DFT results

Q: What does r2SCAN+rVV10 give for the reaction Ga(acac)* + Cl* + Hacac(g) → Ga(acac)2* + HCl(g) at a top Ga atom (originally bonded to 3 N and 2 Cl) on (0001) surface of GaN with an Cl : top-Ga ratio of 3 : 4 (surface unit cell of 1.05 nm²) (remark: not checked against measurements; a state may be metastable; the polar slab has an unscreened field)?
A: The ΔE_rxn for the ligand-uptake step is 2.65 eV.

Task: estimate the r2SCAN ΔSCF on r2SCAN+rVV10 geometries result for a C atom (bonded to H and 2 C) of intact adsorbed acetylacetone (enol) on bare In0.5Ga0.5As (110) substrate (at a coverage of 0.69/nm²) (remark: its lab check passed, but had no case like this; the alloy is an ordered stand-in; less sure, as electrons probably drifted into a level that the hole pulls down).
Answer: binding energy E_b of the carbon 1s level with respect to the vacuum level of the surface without adsorbates (calibrated to one measured line) 289.93 eV

Task: estimate the DFT-PBEsol result for the band of the Si-O stretch of OH bonded to Si (mixed with the motion of the slab's own bonds; 2 modes per cell) at the reacting site before the step O-HfCl3* + NH3 → O-HfCl2(NH2)* + HCl (earlier: HfCl4 binds at O-H and loses Cl as HCl) on α-cristobalite SiO2(101) with a single-silanol density of 4.9 nm⁻² (1.6 nm² supercell) (remark: such values missed their lab check in r2SCAN+rVV10).
Answer: harmonic band position averaged over modes with intensities as weights 969 cm-1

Task: estimate the r2SCAN+rVV10 result for a C atom (in C2H6N; bonded to 3 H and N; C-N 1.44 Å; one of 3 alike) of the adsorbed product of the step Hf(NMe2)3* → Hf(NMe2)2* + NMe2* (earlier: Hf(NMe2)4 dissociates at its bond to NMe2) on clean (-111)-oriented monoclinic ZrO2 surface (at a coverage of 0.75/nm²) (remark: the product may have lower forms).
Answer: length of the shortest carbon–hydrogen bond 1.09 Å, maximum C–H bond length 1.10 Å and height above the topmost non-hydrogen atom of the adsorbate-free surface 2.1 Å

Task: estimate the r2SCAN on HSE06 geometries result for a defect pair of O-site N and O-site N in hafnium zirconium oxide HfZrO4 [Pc] (polar orthorhombic phase, Hf and Zr in alternate (001) planes, charge +3, spin 1/2, on the O site with 2 Hf and 1 Zr at a mean 2.11 Å and the O site with 2 Hf and 2 Zr at a mean 2.19 Å, about C1 symmetry, nucleus: N with 1 N at 1.17 Å, 1 Hf at 2.21 Å and 1 Zr at 2.26 Å, part of the defect, 1.17 Å from the atom with the most spin) (remark: in a test radical the isotropic part was over 25% off the all-electron value).
Answer: ¹⁴N Fermi contact hyperfine constant 5.75 MHz and ¹⁴N anisotropic hyperfine constant b (A∥ = a + 2b) 18.3 MHz

Task: estimate the r2SCAN+rVV10 on rescaled r2SCAN geometries result for interstitial O diffusion in zirconium carbide ZrC [Fm-3m] (in its equilibrium configuration O kicks out a host C atom and occupies its site) (remark: not checked against measurements; reaching this path from the most stable site may cost more).
Answer: migration barrier for 3D diffusion without ZPE correction 2.27 eV and E_m for 3D diffusion (incl. r2SCAN ZPE) 2.30 eV

Q: What does DFT-r2SCAN give for a defect pair of In-site Ge and In-site Si in cubic In2O3 (defect charge +2, C1 point symmetry)?
A: The average distance between the defect Si atom and 4 neighboring O atoms is 1.688 Å and the net spin magnetic moment is 0 μB.

Task: estimate the optB88-vdW//rev-vdW-DF2 result for CH3OH* → CH3* + OH* on CH2CHCH2-precovered Mo(110) (2.7 CH2CHCH2/nm²) (1.12 nm² surface supercell) (remark: not checked against measurements).
Answer: reaction energy relative to isolated adsorbed species, without coadsorbate interactions -1.70 eV

Task: estimate the HSE06 on r2SCAN geometries result for an O atom (bonded to 2 In, 1 Ga and 1 Zn at 1.87 to 2.43 Å) in amorphous In-Ga-Zn oxide (In:Ga:Zn = 2:1:3) (defect-free, quenched sample 6) (remark: such values missed their lab check; a learned potential made the glass).
Answer: NQCC C_Q for ¹⁷O -3.36 MHz

Q: What does r2SCAN ΔSCF give for a defect pair of S-site N and Mo-site Ta in molybdenite (MoS2) [P63/mmc] (2H polytype, at the measured lattice, charge 0, atom: Mo with 1 N at 2.00 Å and 5 S at 2.40 to 2.43 Å, 2.0 Å from the defect) (remark: such values missed their lab check, which had only other elements)?
A: The ΔBE(Mo 3d) vs. defect-free bulk is -0.12 eV, the initial-state contribution to the Mo 3d core-level shift relative to the perfect crystal is -0.08 eV and the final-state term of the Mo 3d CLS (referenced to the defect-free bulk) is -0.04 eV.

Task: estimate the DFT-HSE06 result for a defect pair of C-site B and Si-site Be in 4H-SiC (4H crystal, complex on hexagonal (h) silicon and cubic (k) carbon sites, Q = 0, electron spin 1/2, roughly Cs geometry) (remark: this charge is never the stable one; probably depends on the cell's size).
Answer: total boron spin population 0.14 electrons, total beryllium spin population 0.01 electrons, total carbon spin population 0.77 electrons and total silicon spin population 0.08 electrons

Q: What does r2SCAN-D4//ωB97X-D3(BJ) give for the reactant complex of the gas-phase ligand exchange MoHCp(CO)3 + AlCl3 → MoCpCl(CO)3 + AlHCl2 (spin-zero state) (remark: not checked against measurements)?
A: The H − H(separated reactants) at 298 K is -62.1 kJ/mol.

Q: What does optB88-vdW//rev-vdW-DF2 give for Ta(N(CH3)2)4(NH2)* ⟶ Ta(N(CH3)2)3(NH2)* + N(CH3)2* at the N-terminated ε-phase TaN(10-11) surface (remark: this method puts whole depositions too far uphill)?
A: The reaction energy relative to isolated adsorbed species, without coadsorbate interactions is -2.38 eV.

Task: estimate the DFT-r2SCAN result for an H atom (neighbours Zn at 1.75 Å (which has 3 O), Zn at 1.80 Å (3 O), In at 2.10 Å (5 O); nearest O at 2.67 and 2.69 Å) at an O vacancy holding two H (charge 0; as two H on metals; the missing O was bonded to 1 In and 3 Zn; nearest metals Zn at 1.9 Å, Zn at 2.0 Å, In at 2.1 Å, Zn at 2.7 Å and Zn at 2.9 Å) in amorphous In-Zn oxide (In:Zn = 1:2) (remark: such values missed their lab check, which had only other elements; a learned potential made the glass).
Answer: quadrupolar coupling C_Q(²H) -0.036 MHz and electric field gradient asymmetry parameter 0.72

Q: What does ωB97M-V/C-PCM//B3LYP-D4 give for the wet-etch step in which HF in water breaks the In-O bond of the In2O3 cluster model InCl2(H2O)-OIn(OH)2(H2O) (1 M etchant, 3 more waters treated explicitly, bond from the metal to the incoming group forms first) (remark: this method missed its lab check; includes the metal's uptake of water; the metal may hold too few waters; forms with a further bridge, which can be much lower, were left out)?
A: The Gibbs free energy of association of the separated reactants into the reactant complex at 25 °C is -81.2 kJ/mol, the G(TS1) − G(separated reactants) for In–F formation at 25 °C is -65.6 kJ/mol, the relative Gibbs energy ΔG of the intermediate (bond uncleaved, incoming non-water group bound to the metal, 25 °C, separated reactants as zero) is -111.6 kJ/mol, the relative free energy of TS2 at 25 °C (In-O cleavage, separated reactants taken as zero) is -71.7 kJ/mol and the Gibbs free energy of the product complex relative to the separated reactants at 25 °C is -82.6 kJ/mol.

Q: What does LC-ωPBE-D3(BJ)/SMD//B3LYP-D4 with no outer waters give for the aqueous conversion of [Cr(C6H5O7)(OH)(H2O)2]⁻ (octahedral, quartet, ligand bound by 1 alcohol O and 2 carboxyl O, protonated at carboxyl O) to [Cr(C6H4O7)(H2O)3]⁻ (octahedral, quartet, ligand bound by 1 alcohol O and 2 carboxyl O) (balanced by liquid water; ligand, in any protonation state: citrate) (remark: not checked against measurements)?
A: The standard free energy change ΔG° at 25 °C is 19.7 kJ/mol.

Task: estimate the DFT-r2SCAN result for an O atom (bonded to 1 In, 1 Ga and 1 Zn; 3.00 Å from the defect) at interstitial H (charge -1; as a hydroxyl; nearest metals Ga at 2.5 Å, Ga at 2.6 Å, Ga at 2.6 Å, In at 2.8 Å and In at 2.8 Å) in amorphous indium gallium zinc oxide with an atomic ratio of In:Ga:Zn = 3:2:1 (remark: not checked against measurements; a learned potential made the glass; it may ionize in a larger cell; metals trap two of the electrons, and in HSE06 such forms are almost never as stable as charge +1; includes a lasting rearrangement of the glass; without the cell's charged background, about 0.2 eV higher per unit of positive charge; with the core hole its sign may differ).
Answer: initial-state oxygen 1s core-electron binding energy minus its mean value in the film without defects 0.05 eV and initial-state O 1s core-level binding energy shift relative to the same atom in the defect-free structure 0.23 eV

Task: estimate the ωB97X-D3(BJ) result for gaseous Mn(CH3O)Cp.
Answer: dipole moment 1.24 D

Q: What does TASK give for near-interface O vacancy in HfO2/GaN(0001) (interface 2, GaN (000-1) (N face)/amorphous HfO2, d = 4.7 Å into the HfO2, site bonded to 3 Hf atoms) (remark: one site in one model; one charge is only metastable; not converged with the cell's size; a lower structure may be missing; the same calculation in HSE06 missed its lab check)?
A: The +2/0 CTL relative to the GaN VBM is 3.30 eV.

Q: What does TASK on r2SCAN geometries give for InGaZnO4:W (R3m) at a doping concentration of 4.9×10²⁰ cm⁻³ (4% of In replaced) (Ga and Zn each in their own layers, supercell of neutral dopants, lattice constants from undoped r2SCAN, 3m dopant site, SOC not included) (remark: not checked against measurements; dopant states pin the Fermi level, so the carrier count is an estimate)?
A: The average minority-spin W d-level energy in the conduction band above the valence-band edge is 6.04 eV, the minority-spin W d conduction-band level bottom above the VBM is 5.76 eV, the E_top(W d, minority spin, in CB) − E_VBM is 6.56 eV, the occupancy of the minority-spin W d resonance in the conduction band is 0.0 % and the W character of the minority-spin W d resonance in the conduction band is 34 %.

Q: What does r2SCAN on r2SCAN+rVV10 geometries give for a C atom (bonded to 2 F, and to 2 Ru of the surface) of intact adsorbed CF2 on Ru(0001), with a quarter layer of O in hcp hollows (2×2) (coverage 0.99 per nm²) (remark: at best metastable, as a reacted form is lower)?
A: The initial-state Bader charge of C (no core hole) is 0.88 e, the final-state Bader charge of C, including the core-hole charge is 0.25 e and the Bader electrons gained by the adsorbate upon core-hole creation (overestimates the charge transfer) is 1.06.

Task: estimate the optB88-vdW//rev-vdW-DF2 result for Al(MeCp)(CH3)2 adsorbed on Al-terminated D023-ZrAl3(110) (remark: the same calculation in rev-vdW-DF2 missed its lab check; some starts fell apart, so it may be short-lived).
Answer: adsorption energy (negative values indicate binding) -1.55 eV and ΔE_f (vs. Al(s), CH4(g), H2(g)) 5.87 eV

Q: What does ωB97M-V/SMD//B3LYP-D4 give for the wet-etch step in which H3PO4 in water breaks the Ge-O bond of the GeO2 cluster model Ge(OGeH3)(OH)2-OGeH3 (explicit solvation by 3 further H2O, 1 mol dm⁻³ etchant, by an associative mechanism) (remark: this method missed its lab check)?
A: The gas-phase electronic energy term in the Gibbs free energy barrier ΔG‡ at 25 °C is -162.5 kJ/mol, the continuum solvation contribution to the Gibbs energy of activation at 25 °C is 114.2 kJ/mol, the zero-point correction to the Gibbs free energy barrier at 25 °C is 13.6 kJ/mol, the thermal enthalpy term ΔH‡_therm of the Gibbs energy of activation at 25 °C is -5.6 kJ/mol and the entropic component of the activation free energy (−TΔS, 25 °C) is 70.4 kJ/mol.

Q: What does r2SCAN-D4//ωB97X-D3(BJ) give for the gas-phase dissociative electron attachment e⁻ + PdH(hfac) → Pd(hfac) + H⁻ (hfac: hexafluoroacetylacetonato) (remark: not checked against measurements)?
A: The thermochemical threshold at 0 K is 1.60 eV.